DFT results

## m-HfO2, nearest-neighbor W_Hf–La_Hf pair, charge +2, spin 1/2, about C1 symmetry, nucleus: O with 3 Hf at 2.04 to 2.14 Å, 2.83 Å from the atom with the most spin
PBEsol on HSE06 geometries results
remark: the sign means little, as η is near 1
¹⁷O CQ: 0.51 MHz

## alpha-Al2O3 in R-3c, Ga on Al's site next to a vacancy of Al, charge 0, spin 3/2, about C1 symmetry, nucleus: O with 4 Al at 1.86 to 2.07 Å, 4.82 Å from the atom with the most spin
r2SCAN on HSE06 geometries results
remark: a state with opposed spins is lower; the ground state is unsure
¹⁷O CQ: 3.31 MHz
Voronoi spin population of the atom: 0.145 electrons

## HfZrO4 in #7, nearest-neighbor Ta_Hf–La_Hf pair, polar orthorhombic phase, Hf and Zr in alternate (001) planes, charge +1, spin 1/2, about C1 symmetry, nucleus: O with 1 O at 2.08 Å, 2 Hf at 2.21 to 2.25 Å and 2 Zr at 2.22 to 2.33 Å, 2.08 Å from the atom with the most spin
r2SCAN on HSE06 geometries results
remark: a lower, rearranged state exists
¹⁷O CQ: -5.86 MHz
Voronoi spin population of the atom: 0.384 electrons